First-principles data

Q: What does harmonic transition-state theory on optB88-vdW//rev-vdW-DF2 give for the reaction Rh(C2H4)2(acac)* → Rh(C2H4)2* + acac* on Rh(111) precovered with 5.1 C2H5 per nm² (1.57 nm² cell, acac: acetylacetonate) (remark: the same calculation in rev-vdW-DF2 missed its lab check on clean surfaces' barriers; DFT didn't follow the whole path; may be too fast, as any rise to the separated fragments isn't counted)?
A: The log10 of the rate constant of the forward reaction in s⁻¹ at 200 °C is -16.3, the log10 of the rate constant of the forward reaction in s⁻¹ at 300 °C is -11.2, the log10 of the rate constant of the forward reaction in s⁻¹ at 400 °C is -7.5 and the log10 γ (reaction probability per gas-phase collision with the surface, no blocking by the layer, 300 °C) is -21.0.

Q: What does harmonic transition-state theory on r2SCAN+rVV10//rev-vdW-DF2 give for the reaction Ru(CH2CHCH2)2(cod)* → Ru(CH2CHCH2)(CH2CHCH)(cod)* + H* on Ru(0001) precovered with 7.5 CO per nm² (1.59 nm² cell, cod: 1,5-cyclooctadiene) (remark: the same calculation in rev-vdW-DF2 missed its lab check on clean surfaces' barriers; may be too fast, as any rise to the separated fragments isn't counted)?
A: The log10 of the rate constant of the forward reaction in s⁻¹ at 200 °C is 7.7, the log10 of the rate constant of the forward reaction in s⁻¹ at 300 °C is 8.6 and the log10 of the rate constant of the forward reaction in s⁻¹ at 400 °C is 9.3.

Q: What does harmonic transition-state theory on optB88-vdW//rev-vdW-DF2 give for the reaction Ir(CH2CHCH2)(CO)3* + O* → Ir(CH2CHCH)(CO)3* + OH* on Ir(111) precovered with 7.4 O per nm² (1.61 nm² cell) (remark: the same calculation in rev-vdW-DF2 missed its lab check on clean surfaces' barriers; a ligand is bound by another atom than usual; an adsorbed state may be short-lived; the barrier may be far too high, as the path may not begin at the reactant's lowest pose; may be too fast, as any rise to the separated fragments isn't counted)?
A: The 200 °C forward rate constant per site at unit coverages, log10(k/s⁻¹) is -2.2, the 300 °C forward rate constant per site at unit coverages, log10(k/s⁻¹) is 0.6 and the 400 °C forward rate constant per site at unit coverages, log10(k/s⁻¹) is 2.6.